Calculated properties

r2SCAN molecular dynamics gives the Al recoil in AlF3 (α-AlF3 structure, bonded to 6 F, 176-atom cell at 0 K, kicked about 3° off [0001], 52° from pointing at a bonded neighbour, on a line that passes 1.4 Å from the F atom 1.1 Å ahead) (remark: not checked against measurements) a stored energy E_stored of the relaxed displacement damage from a primary knock-on atom of 9.09 eV of 5.38 eV, a stored energy E_stored of the relaxed displacement damage from a primary knock-on atom of 9.95 eV of 5.38 eV and a stored energy E_stored of the relaxed displacement damage from a primary knock-on atom of 11.9 eV of 5.37 eV.
DLPNO-CCSD(T)/CBS//B3LYP-D4 plus ωB97M-V/SMD solvation gives the aqueous oxidation of the Si-H bond of Si(CH3)3-H (a cluster model of hydrogen-rich SiC or SiCO) by HO2⁻ (3 further explicit waters, etchant at 1 mol/L, multistep oxidation) (remark: this method missed its lab check) a maximum Gibbs energy rise from the reactants or any minimum to a later transition state at 25 °C of 108.0 kJ/mol and a base-10 logarithm of the per-bond Eyring rate in s⁻¹ at 25 °C and an etchant concentration of 1 mol L⁻¹ of -6.1.
HSE06 predicts that B_Te in rhombohedral Bi2Te3 (R-3m) (on the 6c site with 3 Bi + 2 Te neighbours at a mean 3.36 Å) (remark: a further charge may be stable; this method missed its lab check) has an upper limit of the stable charge-state range of 5 e.
r2SCAN predicts that an O atom (bonded to 2 In and 2 Zn at 1.91 to 2.34 Å) in amorphous InGaZnO_x (In/Ga/Zn molar ratio 3/1/1) (defect-free, quenched sample 6) (remark: such values missed their lab check; a learned potential made the glass) has a ¹⁷O NMR quadrupolar coupling parameter C_Q of 3.49 MHz and an asymmetry ηQ of the quadrupole coupling tensor of 0.20.
BEEF-vdW on rev-vdW-DF2 geometries gives an ordered monolayer of C6H6O (R-OH → RO* + ½ H2, R = phenyl) on pristine Ir(111) (4.49 molecules per nm², 2 per cell) (remark: this kind of calculation missed its lab check; such changes were mostly too negative) a ΔΦ of -1.21 eV.
binary-encounter-Bethe (BEB) theory on G0W0 levels//ωB97X-D3(BJ) gives gaseous Si(nBu)Cl3 (name: butyltrichlorosilane) (remark: this method missed its lab check) a maximum total electron ionization cross section σ_max of 24.2 Å².
ωB97M-V//ωB97X-D3(BJ) predicts that the gas-phase dissociative electron attachment e⁻ + YCl3(PMe3) → YCl3⁻ + PMe3 (remark: not checked against measurements) has a thermochemical reaction threshold ΔE(0 K) of -0.01 eV.
HSE06 ΔSCF on r2SCAN+rVV10 geometries gives a Si atom (in Cl3Si; bonded to 3 Cl, and to O of the surface) of the adsorbed product of the step O-H* + SiCl4 → O-SiCl3* + HCl on Ge(100)-2×1 surface saturated with H–Ge–Ge–OH dimers, all oriented the same way within a row (coverage 0.78 per nm²) (remark: its lab check passed, but had no case like this; the product may have lower forms) a Si 2p3/2 BE (vs. E_vac of the adsorbate-free surface, one-point calibration to experiment) of 108.23 eV.
LAK on r2SCAN geometries predicts that an O atom (bonded to 2 Ga and 1 Zn; to 2 Ga without the defect; 3.81 Å from the defect) at an O vacancy holding two H (charge 0; as two H on metals; the missing O was bonded to 2 Ga and 1 Zn; nearest metals Ga at 1.7 Å, Zn at 1.8 Å, Ga at 2.1 Å, Ga at 3.0 Å and Ga at 3.3 Å) in amorphous Ga-Zn mixed oxide with a molar Ga-to-Zn ratio of 2:1 (remark: such values missed their lab check; a learned potential made the glass) has a ¹⁷O NMR quadrupolar coupling parameter C_Q of -4.89 MHz.
DD-PBE0 on HSE06 geometries predicts that the Al_La-Zr_La associate in hexagonal La2O3 (P-3m1) (charge 0, spin 1/2, about Cs symmetry, nucleus: Zr with 5 O at 2.05 to 2.34 Å and 1 Al at 3.12 Å, part of the defect and with the most spin) (remark: this charge is never the stable one) has an atomic spin population (Voronoi partitioning) of 0.461 electrons.
r2SCAN+rVV10 predicts that SiH2(NHtBu)2 adsorbed on GaN(0001), with OH on three in four of the top Ga atoms and H2O on the rest (coverage 0.95 per nm², intact) (remark: the slab has an unscreened polarization field; the surface is metastable, as it has a lower form) has a surface preparation energy (distortion to the adsorption geometry) of 0.11 eV, a ΔE_def of the adsorbate of 0.16 eV, a ΔE_int of the deformed adsorbate and slab of -1.11 eV and an Ec^nl contribution to E_ads of -0.61 eV.
optB86b-vdW on r2SCAN geometries gives a neutral Mo vacancy in Mo3Al (Pm-3n) (rich limits set by the pure elements or spontaneous vacancies, ignoring other compounds) (remark: not checked against measurements) a Mo-rich formation energy of 3.20 eV and an Al-rich formation energy of 2.90 eV.
ωB97M-V/SMD//B3LYP-D4 gives the aqueous-phase hydrolysis of the Si-Ge linkage by H3O⁺ in the SiH(GeH3)2-GeH3 cluster representing SiGe (3 further explicit waters, etchant at 1 mol/L, direct path with no adduct) (remark: this method missed its lab check; probably too high, as the hydronium must stay beside the bond) a Gibbs free energy of association of the separated reactants into the reactant complex at 25 °C of 34.7 kJ/mol, a free energy of activation for Si–O bond formation with Si–Ge bond cleavage and 2 hydrogen transfers at 25 °C, measured from the isolated reactants of 170.9 kJ/mol and a free energy of the product complex with respect to the isolated reactants at 25 °C of -3.1 kJ/mol.
r2SCAN + harmonic transition-state theory gives a near-interface C dangling bond with three Si back-bonds at Al2O3/4H-SiC(0001) (0.9 Å into the 4H-SiC from interface 2, the C face, (000-1), of 4H-SiC against Al2O3, total charge 0, reaction: C-H + H′2 → C-H′ + HH′) (remark: one path at one site in one model; only H's modes are counted; no tunnelling; the same calculation in HSE06 missed its lab check) a forward-rate isotope ratio, H over D, at T = 125 °C of 3.6, a forward-rate isotope ratio, H over D, at T = 400 °C of 2.3, a hydrogen-to-deuterium isotope effect on the backward reaction rate at 125 °C of 3.6 and a hydrogen-to-deuterium isotope effect on the backward reaction rate at 400 °C of 2.3.
PBEsol predicts that W diffusion along the Σ7 (0001) twist grain boundary in hcp Ru (remark: the same calculation in r2SCAN missed its lab check) has a migration energy of the W–vacancy pair on Ru sites along [3-1-20] of 1.78 eV and a migration energy of the W–vacancy pair on Ru sites along [-15-40] of 1.78 eV.
r2SCAN predicts that a Zn atom (bonded to 5 O; 3.00 Å from the defect) at interstitial H (charge -1; as H on metal; nearest metals Zn at 1.7 Å, Zn at 1.8 Å, Zn at 2.8 Å, Zn at 3.0 Å and In at 3.0 Å) in amorphous In-Ga-Zn oxide (In:Ga:Zn = 1:1:2) (remark: not checked against measurements; a learned potential made the glass; usually not the lowest form at this charge; without the cell's charged background, about 0.2 eV higher per unit of positive charge; with the core hole its sign may differ) has a Zn 1s BE shift (initial state only) vs. mean Zn BE of the defect-free film of -0.09 eV and a defect-induced initial-state shift in the Zn 1s binding energy of the same atom of -0.01 eV.